r2SCAN+D3(BJ) run on C₂₂H₁₂Se₄ [No. 2] finished: theoretical density = 2.265 g/cc, mean nearest-neighbour distance = 1.248 Å, unit-cell parameter a = 6.011 Å, b-axis length = 8.029 Å, lattice parameter c = 18.20 Å, mean Se-site bond distance (CN = 2) = 1.894 Å
rVV10 run on W₃VS₆Se₂ [No. 156] finished: theoretical density = 6.897 g/cc, mean nearest-neighbour distance = 2.447 Å, unit-cell parameter a = 3.247 Å, lattice parameter c = 25.12 Å, mean V-site bond distance (CN = 6) = 2.440 Å
r2SCAN run on LiMgLa₂Co₂Si₄ [No. 21] finished: theoretical density = 4.904 g/cc, mean nearest-neighbour distance = 2.615 Å, unit-cell parameter a = 5.928 Å, b-axis length = 10.39 Å, lattice parameter c = 5.927 Å, mean Co-site bond distance (CN = 4) = 2.504 Å
PBEsol run on Li₃PSe₄ (lithium tetraselenophosphate) [No. 121] finished: theoretical density = 3.396 g/cc, mean nearest-neighbour distance = 2.344 Å, unit-cell parameter a = 5.952 Å, lattice parameter c = 10.15 Å, mean Li-site bond distance (CN = 4) = 2.550 Å
PBEsol run on Ca₂V₂S₃O₃ [No. 42] (remark: not the ground state) finished: theoretical density = 3.662 g/cc, mean nearest-neighbour distance = 2.092 Å, unit-cell parameter a = 8.018 Å, b-axis length = 9.744 Å, lattice parameter c = 7.573 Å, mean V-site bond distance (CN = 2) = 1.809 Å
PBEsol run on Hf₂Ir₂Co₂GaAl [No. 115] finished: theoretical density = 13.71 g/cc, mean nearest-neighbour distance = 2.654 Å, unit-cell parameter a = 4.337 Å, lattice parameter c = 6.155 Å, mean Ga-site bond distance (CN = 8) = 2.665 Å
r2SCAN run on Zr₃Rh₂Pt intermetallic [No. 123] finished: theoretical density = 10.37 g/cc, mean nearest-neighbour distance = 2.850 Å, unit-cell parameter a = 3.274 Å, lattice parameter c = 10.07 Å, mean Zr-site bond distance (CN = 8) = 2.860 Å
r2SCAN run on ZrV₅Cr₂ intermetallic [No. 139] finished: theoretical density = 6.809 g/cc, mean nearest-neighbour distance = 2.612 Å, unit-cell parameter a = 6.022 Å, lattice parameter c = 6.051 Å, mean Zr-site bond distance (CN = 8) = 2.612 Å
r2SCAN run on TiPt₃Ag₂ intermetallic [No. 65] finished: theoretical density = 14.93 g/cc, mean nearest-neighbour distance = 2.742 Å, unit-cell parameter a = 4.085 Å, b-axis length = 12.20 Å, lattice parameter c = 3.791 Å, mean Ag-site bond distance (CN = 12) = 2.829 Å
r2SCAN+D3(BJ) run on SnI₂O₃S₂ [No. 152] finished: theoretical density = 3.910 g/cc, mean nearest-neighbour distance = 1.953 Å, unit-cell parameter a = 7.084 Å, lattice parameter c = 14.21 Å, mean radius of the first coordination shell around the iodine site = 2.675 Å
PBEsol run on rhombohedral Lu₆UO₁₂ finished: theoretical density = 9.826 g/cc, mean nearest-neighbour distance = 2.131 Å, unit-cell parameter a = 9.739 Å, lattice parameter c = 9.134 Å, mean Lu-site bond distance (CN = 7) = 2.303 Å
r2SCAN run on Mg₂Hg₂S₃Te [No. 47] finished: theoretical density = 6.408 g/cc, mean nearest-neighbour distance = 2.711 Å, unit-cell parameter a = 3.876 Å, b-axis length = 5.780 Å, lattice parameter c = 7.791 Å, mean Mg-site bond distance (CN = 6) = 2.795 Å
r2SCAN run on Y₃Ga₂SiGe [No. 8] finished: theoretical density = 5.500 g/cc, mean nearest-neighbour distance = 2.687 Å, unit-cell parameter a = 10.66 Å, b-axis length = 4.235 Å, lattice parameter c = 7.385 Å, angle between the a and c axes of the conventional cell = 113.3 °
r2SCAN run on lithium cadmium lead oxide (Li₂CdPbO₄) [No. 74], ordered, space group Imma, 46% unlike pairs finished: theoretical density = 6.986 g/cc, mean nearest-neighbour distance = 2.202 Å, unit-cell parameter a = 6.286 Å, b-axis length = 6.409 Å, lattice parameter c = 9.382 Å
r2SCAN run on MgZrCu intermetallic [No. 129] finished: theoretical density = 5.320 g/cc, mean nearest-neighbour distance = 2.770 Å, unit-cell parameter a = 3.204 Å, lattice parameter c = 10.89 Å, mean Cu-site bond distance (CN = 12) = 2.925 Å
r2SCAN+D3(BJ) run on InSe (indium monoselenide) [No. 186] finished: theoretical density = 5.433 g/cc, mean nearest-neighbour distance = 2.643 Å, unit-cell parameter a = 4.022 Å, lattice parameter c = 33.81 Å, mean In-site bond distance (CN = 4) = 2.679 Å [measured: InSe (rhombohedral, R3m): density 5.59 g/cm³]